First-principles data

Crystal & Space group & Method & Shear modulus [GPa] & Young's modulus E [GPa] \\
\hline
Zr$_{4}$Os$_{2}$N & Fd-3m, #227 & r2SCAN & 97 & 252 \\
CdIn4P4S & R3m & r²SCAN+rVV10 & 30 & 78 \\
Sc$_{3}$IrZn$_{2}$ & Cmmm, #65 & r2SCAN & 51 & 131 \\
LaAg4Ga2 & Cmmm & r2SCAN & 31 & 83 \\
ZrTi5N4 & C2/m & r2SCAN & 121 & 305 \\
Sr$_{2}$Zn$_{3}$As$_{2}$O$_{2}$ & I4/mmm, #139 & r2SCAN & 47 & 116 \\
TmTaB4 & P6/mmm & r2SCAN & 237 & 537 \\
ErBi$_{2}$O$_{4}$I & P4/mmm, #123 & r²SCAN+rVV10 & 46 & 116 \\
Mg$_{2}$HgTe$_{3}$ & Imm2, #44 & r²SCAN+rVV10 & 13 & 35 \\
defect chalcopyrite ZnGa$_{2}$Se$_{4}$ & I-4, #82 & r²SCAN+rVV10 & 29 & 71 \\
double perovskite IrNd₂O₆Zn & - & r2SCAN & 54 & 148 \\
Fe$_{12}$As$_{5}$ & R32, #155 & r²SCAN+rVV10 & 47 & 125 \\
BaSe3 & P-421m & r²SCAN+rVV10 & 23 & 58 \\
Ti$_{4}$Co$_{25}$ & I-43m, #217 & r2SCAN & 72 & 194 \\
Mg$_{6}$VO$_{8}$ & Fm-3m, #225 & r2SCAN & 107 & 260 \\
SrPd$_{2}$Al$_{5}$ & P4mm, #99 & r2SCAN & 38 & 99 \\
CdSbSe$_{2}$Cl & C2/m, #12 & r²SCAN+rVV10 & 18 & 47 \\
MgAu2O4 & I41/amd & r²SCAN+U & 28 & 75 \\
Li$_{3}$MoO$_{4}$ & Pmmn, #59 & r2SCAN & 50 & 127 \\
Zr5Si3N & P63/mcm & r2SCAN & 109 & 266 \\
Li$_{2}$Ca$_{3}$Zn$_{2}$P$_{4}$ & C2/m, #12 & r²SCAN+rVV10 & 37 & 90 \\
BaCrF7 & P21/c & r2SCAN & 6 & 16 \\
Ga$_{4}$GeSb$_{2}$Se & I-4, #82 & r²SCAN+rVV10 & 35 & 88 \\
ThAgSn$_{2}$ & P4/mmm, #123 & r2SCAN & 36 & 93 \\